Calculated properties

| Compound | Space group | Method | Result |
|---|---|---|---|
| BaAsS3 | P21/c | r2SCAN+rVV10 | crystal density 4.01 g/cm^3; cohesive energy per atom 4.04 eV atom⁻¹ |
| Si: the Si(001) surface with 1 Ge, 1 O, 1 Si and 3 H added, structure e42c2a | - | PBEsol | total energy change from the initial state -3.27 eV |